Simulation summary

## SrZn2N2 (space group P-3m1)
DFT-r2SCAN results
density: 6.10 g/cc
formation energy ΔE_cp relative to the most competing phases: -28 meV/atom
cohesive energy of the solid: 3.29 eV/atom

## YbHCl (space group P4/nmm)
DFT-r2SCAN results
enthalpy of formation: -1.70 eV/atom

## HB3O5 (space group Pc)
DFT-PBE results
cell volume per atom: 7.2 A^3/atom

## Na2TiO3 (space group C2/c)
DFT-r2SCAN results
density: 2.96 g/cc
formation energy ΔE_cp relative to the most competing phases: -19 meV/atom
cohesive energy of the solid: 5.22 eV/atom
observed: Na2TiO3 (phase not stated): density = 3.19 g/cm³

## InAlBr4 (space group I41/a)
DFT-HSE06 results
theoretical minimum direct band gap: 4.20 eV

## CuFeO(OH)2F (space group Cc), element: Fe
r2SCAN+U+V (U and V by linear response) results
r2SCAN+U+V max. site moment: 3.93 μB

## Rb2PdP2 (space group Cmcm)
DFT-PBE results
density: 3.77 g/cc
formation energy ΔE_cp relative to the most competing phases: -122 meV/atom
cohesive energy of the solid: 2.97 eV/atom

## Ba3Zn2AlSi3 (space group P-62m)
DFT-r2SCAN results
cell volume per atom: 27.2 A^3/atom

## Ta3Co2Ni4Ga3 (space group I4/mmm)
DFT-r2SCAN results
bulk modulus K: 211 GPa

## YIrGe (space group Pnma)
DFT-r2SCAN results
cell volume per atom: 18.7 A^3/atom

## NaGaTi2O6 (space group Amm2), compare: mixture
RPBE results
V_0 (RPBE): 13.08 A^3/atom
E_form (GGA-RPBE): -2.394 eV/atom

## PON (space group Pca21)
r2SCAN+rVV10 results
density: 2.92 g/cc
formation energy ΔE_cp relative to the most competing phases: 232 meV/atom
cohesive energy of the solid: 4.82 eV/atom

## Nb3Co3Sb4 (space group I-43d)
r2SCAN+rVV10 results
modulus of elasticity in shear: 56 GPa
tensile modulus: 151 GPa

## RbCrH4 (space group C2/m)
r2SCAN+rVV10 results
density: 2.62 g/cc
cohesive energy of the solid: 2.46 eV/atom

## KAu3Se2 (space group P-3m1)
DFT-r2SCAN results
density: 7.65 g/cc
formation energy ΔE_cp relative to the most competing phases: 5 meV/atom
cohesive energy of the solid: 3.17 eV/atom

## KLi2GdAs2 (space group P-3m1)
DFT-r2SCAN results
density: 4.29 g/cc
formation energy ΔE_cp relative to the most competing phases: 3 meV/atom
cohesive energy of the solid: 3.35 eV/atom